| Crystal | Case | Method | Remark | Result |
|---|---|---|---|---|
| hydrolytic cleavage of the silicon–nitrogen bond of the SiCN model compound SiF3-N(CH3)2 by H2O in an aqueous medium | 3 additional explicit water molecules, pure water, associative mechanism | ωB97M-V/C-PCM//B3LYP-D4 | this method missed its lab check; in ωB97M-V/SMD it lies below a neighboring minimum, so is no barrier from that side; a structure keeps a stray imaginary mode | TS2 free energy referenced to the free reactants (H-transfer step, T = 25 °C) 35.9 kJ mol⁻¹ |
| hydrolysis of the Si–N bond in the silicon nitride cluster model SiF3-NHSi(NH2)3 by water in aqueous solution | 3 additional explicit water molecules, pure water, associative mechanism | r²SCAN-D4/SMD//B3LYP-D4 | this method missed its lab check; in ωB97M-V/SMD it lies below a neighboring minimum, so is no barrier from that side | TS2 free energy referenced to the free reactants (H-transfer step, T = 25 °C) -3.3 kJ mol⁻¹ |
| Si-O bond breaking by H3PO4(aq) in SiO2 modeled as a Si(OH)3-OSiH3 cluster | with 6 extra explicit water molecules and 1 M etchant, via an associative route | ωB97M-V/C-PCM//B3LYP-D4 | this method missed its lab check; in ωB97M-V/SMD it lies below a neighboring minimum, so is no barrier from that side | TS2 free energy referenced to the free reactants (H-transfer step, T = 25 °C) 66.9 kJ mol⁻¹ |
| wet-etch reaction in which aqueous OH⁻ breaks the Si-Si bond of silicon modeled as a SiF3-SiH2SiH3 cluster | with 3 extra explicit water molecules and 1 M etchant, via an associative route | ωB97M-V/SMD//B3LYP-D4 | this method missed its lab check; in ωB97M-V/SMD it lies below a neighboring minimum, so is no barrier from that side | Gibbs free energy of TS2 (2 H transfers) relative to the separated reactants at 25 °C 15.8 kJ mol⁻¹ |
| H3PO4-assisted Si(NHSiH3)2F-NHSiH3 + H2O reaction (aqueous Si–N cleavage, silicon nitride cluster model) | with 3 extra explicit water molecules and 1 M etchant, via an associative route | ωB97M-V/C-PCM//B3LYP-D4 | this method missed its lab check | TS2 free energy referenced to the free reactants (H-transfer step, T = 25 °C) 41.4 kJ mol⁻¹ |
| H3PO4-mediated cleavage of the Si(CH3)2-O Si-O bond in ring Si(CH3)2O(SiH2O) (low-k organosilicate cluster model), in water | with 3 extra explicit water molecules and 1 M etchant, via an associative route | ωB97M-V/SMD//B3LYP-D4 | this method missed its lab check; in ωB97M-V/SMD it lies below a neighboring minimum, so is no barrier from that side | Gibbs free energy of TS2 (2 H transfers) relative to the separated reactants at 25 °C 41.1 kJ mol⁻¹ |
| aqueous Si–N hydrolysis (cluster: Si(OH)3-N(CH3)SiH3, model for: SiCN, reagent: H2O, assisting species: H3PO4) | with 3 extra explicit water molecules and 1 M etchant, via an associative route | LC-ωPBE-D3(BJ)/SMD//B3LYP-D4 | this method missed its lab check; in ωB97M-V/SMD it lies below a neighboring minimum, so is no barrier from that side | TS2 free energy referenced to the free reactants (H-transfer step, T = 25 °C) 10.1 kJ mol⁻¹; free energy at 25 °C of the third activated complex (cleavage of the Si-N bond) with the separated reactants taken as zero 21.2 kJ mol⁻¹ |
| Ge–Si bond oxidation reaction between GeH(OH)2-SiH3 (cluster representation of SiGe) and the aqueous H2O2/HF system | nonconcerted oxidation, 3 additional explicit H₂O, 1 M preformed etchant complex | PBE0-D3(BJ)/SMD//B3LYP-D4 | this method missed its lab check; no saddle was found, so a constrained structure stands in for it | Gibbs free energy of TS2 (Si–O bond formation) relative to the separated reactants at 25 °C 22.4 kJ mol⁻¹; relative Gibbs energy of TS4 (Si-F bond breaking, 25 °C, separated reactants set to zero) 42.2 kJ mol⁻¹ |
| the aqueous cleavage of the Ge-O bond of Ge(OH)3-OSiH3 (a cluster model of SiGe's oxide) by acid hydrolysis with H3O⁺ | no further explicit waters, etchant at 1 mol/L, associative path | ωB97M-V/C-PCM//B3LYP-D4 | this method missed its lab check; the vibrations don't confirm a saddle; with so few waters the separated reactants lie too high, so the etchant seems too reactive | ΔG‡(TS2) with respect to the separated reactants for Ge–O bond scission at 25 °C 40.4 kJ mol⁻¹ |
| aqueous Si-Si bond cleavage of SiH2-Si by OH⁻ plus N(CH3)4⁺, ten-atom silicon cage capped with H, edge site, as on the (100) face (cluster model) | with 3 extra water molecules treated explicitly, 1 mol L⁻¹ preassembled etchant, via an associative pathway | ωB97M-V/C-PCM//B3LYP-D4 | this method missed its lab check; no saddle was found, so a constrained structure stands in for it | ΔG_TS2 (Si-Si breaking, T = 25 °C, relative to the free reactants) 19.9 kJ mol⁻¹ |
| aqueous cleavage of the In-O bond of In(OH)2(H2O)-OZn(OH)(H2O)2 (a cluster model of an oxide of In, Ga, Zn or Sn, such as IGZO or ITO) by H2O2 (keeping its O-O bond) | 3 additional explicit H₂O, etchant at 1 mol L⁻¹, path starting with binding of the new group at the metal center | LC-ωPBE-D3(BJ)/SMD//B3LYP-D4 | this method missed its lab check; in ωB97M-V/SMD it lies below a neighboring minimum, so is no barrier from that side; includes the metal's uptake of water; the metal may hold too few waters; forms with a further bridge, which can be much lower, were left out | TS2 free energy referenced to the free reactants (H-transfer step, T = 25 °C) -0.6 kJ mol⁻¹ |
| H3O⁺-mediated Al–P bond hydrolysis in Al(OH)2(H2O)–PH2 (AlP cluster model) in aqueous solution | microsolvated by 3 additional H2O, c(etchant) = 1 mol/L, bond hydrolysis | PBE0-D3(BJ)/SMD//B3LYP-D4 | this method missed its lab check; in ωB97M-V/SMD it lies below a neighboring minimum, so is no barrier from that side; includes the metal's uptake of water; the metal may hold too few waters | ΔG‡(TS2) with respect to the separated reactants for Al–P bond scission at 25 °C -60.0 kJ mol⁻¹ |
| the aqueous cleavage of the Ge-Ge bond of Ge(GeH3)(OH)2-GeH3 (a cluster model of germanium) by water | 2 further explicit waters, in pure water, direct path with no adduct | PBE0-D3(BJ)/SMD//B3LYP-D4 | this method missed its lab check; in ωB97M-V/SMD it lies below a neighboring minimum, so is no barrier from that side | TS2 free energy referenced to the free reactants (H-transfer step, T = 25 °C) 117.7 kJ mol⁻¹ |
| the aqueous cleavage of the Si-Si bond of SiH3-SiH3 (a cluster model of silicon) by HF2⁻ | 2 further explicit waters, etchant at 1 mol/L, associative path | DLPNO-CCSD(T)/CBS//B3LYP-D4 plus ωB97M-V/SMD solvation | this method missed its lab check; no saddle was found, so a constrained structure stands in for it | ΔG_TS2 (Si-Si breaking, T = 25 °C, relative to the free reactants) 95.3 kJ mol⁻¹ |
| HF2⁻ attack on Si(OH)3-OH in aqueous solution with Si–O bond cleavage | with 4 extra explicit water molecules and 1 M etchant, via an associative route | ωB97M-V/C-PCM//B3LYP-D4 | this method missed its lab check; in ωB97M-V/SMD it lies below a neighboring minimum, so is no barrier from that side | TS2 free energy referenced to the free reactants (H-transfer step, T = 25 °C) 28.5 kJ mol⁻¹ |
| aqueous cleavage of the Si-Sb bond of SiH2(OH)-SbH2 (a cluster model of antimony-doped silicon) by F⁻ with NH4⁺ | with 3 extra water molecules treated explicitly, 1 mol L⁻¹ preassembled etchant, via an associative pathway | ωB97M-V/SMD//B3LYP-D4 | this method missed its lab check; in ωB97M-V/SMD it lies below a neighboring minimum, so is no barrier from that side | ΔG‡(TS2) with respect to the separated reactants for Si–Sb bond scission at 25 °C 13.6 kJ mol⁻¹ |
| scission of the Ge–O linkage in Ge(GeH3)2(OH)–OGeH3 (cluster representing the native oxide on Ge) by the HF2⁻ anion in water | with 3 extra explicit water molecules and 1 M etchant, via an associative route | ωB97M-V/C-PCM//B3LYP-D4 | this method missed its lab check; no saddle was found, so a constrained structure stands in for it; in ωB97M-V/SMD it lies below a neighboring minimum, so is no barrier from that side | ΔG‡(TS2) with respect to the separated reactants for Ge–O bond scission at 25 °C 38.2 kJ mol⁻¹ |
| HF/HCl-driven Si-O bond-breaking step of Si(OH)2-O within the strained SiO2 model ring Si(OH)2O(SiH2O), in water | with 3 extra water molecules treated explicitly, 1 mol L⁻¹ preassembled etchant, via an associative pathway | ωB97M-V/C-PCM//B3LYP-D4 | this method missed its lab check; no saddle was found, so a constrained structure stands in for it; in ωB97M-V/SMD it lies below a neighboring minimum, so is no barrier from that side | ΔG(TS2, Si–O cleavage + H transfer) vs. separated reactants at 25 °C -22.4 kJ mol⁻¹ |
| cleavage of Si-O in Si(OH)3-OC2H5 (cluster model for deposited SiO2) by HF, in water | with 3 extra explicit water molecules and 1 M etchant, via an associative route | PBE0-D3(BJ)/SMD//B3LYP-D4 | this method missed its lab check; in ωB97M-V/SMD it lies below a neighboring minimum, so is no barrier from that side | Gibbs free energy of TS2 (2 H transfers) relative to the separated reactants at 25 °C 45.4 kJ mol⁻¹ |
| the aqueous cleavage of the In-O bond of In(OH)2(H2O)-OSn(OH)3 (a cluster model of an oxide of In, Ga, Zn or Sn, such as IGZO or ITO) by oxalic acid | 3 further explicit waters, etchant at 1 mol/L, a path on which the metal first binds the new group | r²SCAN-D4/SMD//B3LYP-D4 | this method missed its lab check; no saddle was found, so a constrained structure stands in for it; includes the metal's uptake of water; the metal may hold too few waters; forms with a further bridge, which can be much lower, were left out | Gibbs free energy of TS2 (In–O bond formation) relative to the separated reactants at 25 °C -100.2 kJ mol⁻¹ |
| aqueous-phase water attack that cleaves the Si-O bond of a low-k carbon-doped oxide model (the Si(CH3)(OH)2-OSiH3 cluster) | 2 additional explicit water molecules, pure water, associative mechanism | ωB97M-V/C-PCM//B3LYP-D4 | this method missed its lab check; in ωB97M-V/SMD it lies below a neighboring minimum, so is no barrier from that side | TS2 free energy referenced to the free reactants (H-transfer step, T = 25 °C) 114.0 kJ mol⁻¹ |
| aqueous oxidation of the Si-H bond of Si(SiH3)2F-H (a cluster model of silicon) by H2O2 with NH3 | nonconcerted oxidation, 3 additional explicit H₂O, 1 M preformed etchant complex | ωB97M-V/C-PCM//B3LYP-D4 | this method missed its lab check; probably too high, as this functional overestimates saddles with a long O-O bond | Gibbs free energy of TS2 (H–O bond formation, Si–H and O–O bond cleavage) relative to the separated reactants at 25 °C 69.7 kJ mol⁻¹ |
| the aqueous oxidation of the Si-Si bond of SiF3-SiH2PH2 (a cluster model of phosphorus-doped silicon) by H2O2 | 3 further explicit waters, etchant at 1 mol/L, multistep oxidation | PBE0-D3(BJ)/SMD//B3LYP-D4 | this method missed its lab check; in ωB97M-V/SMD it lies below a neighboring minimum, so is no barrier from that side | TS2 free energy referenced to the free reactants (H-transfer step, T = 25 °C) 27.9 kJ mol⁻¹ |
| aqueous-phase rupture of the Ge–H bond of GeH3-H by the OH⁻ anion, with the N(CH3)4⁺ cation | with 3 extra water molecules treated explicitly, 1 mol L⁻¹ preassembled etchant, via an associative pathway | PBE0-D3(BJ)/SMD//B3LYP-D4 | this method missed its lab check; no saddle was found, so a constrained structure stands in for it | ΔG‡(TS2) with respect to the separated reactants for Ge–H bond scission at 25 °C 114.2 kJ mol⁻¹ |